Simulation summary

orthorhombic CuHg2AlSe2S2 (Fmm2)
functional: LDA (VWN)
remark: doubtful: it includes the strain energy of another functional's geometry
ΔE_mix vs. I-42m CuHg2AlS4 and I-42m CuHg2AlSe4: 6.826 meV per atom